DFT results

Within HSE06, a nearest-neighbor O_C–O_C pair in 4H-SiC (4H polytype, charge +1, spin 1/2, on the hexagonal site of C and the hexagonal site of C, about C1 symmetry, nucleus: Si with 3 C at 1.87 to 1.88 Å, with the most spin) (remark: this charge is never the stable one) is found to have a net spin on the atom (in its Voronoi cell) of 0.386 electrons, a net s spin on the atom (in its PAW sphere) of 0.039 electrons, a net p spin on the atom (in its PAW sphere) of 0.145 electrons and a net d spin on the atom (in its PAW sphere) of 0.005 electrons. Within HSE06, a nearest-neighbor F_O–N_O pair in monoclinic HfO2 (charge +1, spin 1/2, on the O site with 3 Hf at a mean 2.08 Å and the O site with 3 Hf at a mean 2.08 Å, about C1 symmetry, nucleus: Hf with 6 O at 2.04 to 2.23 Å and 1 N at 2.12 Å, 2.12 Å from the atom with the most spin) (remark: this charge is never the stable one) is found to have a net spin on the atom (in its Voronoi cell) of -0.003 electrons, a net s spin on the atom (in its PAW sphere) of -0.001 electrons and a net d spin on the atom (in its PAW sphere) of -0.006 electrons. Within HSE06, Cd on Si's site in diamond cubic Si [Fd-3m] (charge 0, spin 1, about C3v symmetry, nucleus: Si with 4 Si at 2.36 Å, 5.84 Å from the atom with the most spin, mean of 6 alike) (remark: the ground state is unsure) is found to have a net spin on the atom (in its Voronoi cell) of 0.015 electrons, a net s spin on the atom (in its PAW sphere) of 0.001 electrons, a net p spin on the atom (in its PAW sphere) of 0.006 electrons and a net d spin on the atom (in its PAW sphere) of 0.001 electrons. A nearest-neighbor F_O–H_i pair in alpha-quartz SiO2 (charge -1, spin 1/2, about C1 symmetry, nucleus: Si with 3 O at 1.64 to 1.66 Å, 1 H at 1.82 Å and 1 Si at 2.58 Å, with the most spin) was studied in r2SCAN on HSE06 geometries (remark: this charge is never the stable one), where its net spin on the atom (in its Voronoi cell) equals 0.399 electrons. Within DD-PBE0 on HSE06 geometries, a nearest-neighbor Mg_Si–O_N pair in β-Si3N4 [P63/m] (charge 0, spin 1/2, on the N site with 3 Si at a mean 1.74 Å, about C1 symmetry, nucleus: Si with 4 N at 1.72 to 1.74 Å, 1.74 Å from the atom with the most spin, the lower in isotropic coupling's size of 2 such) is found to have a net spin on the atom (in its Voronoi cell) of 0.006 electrons.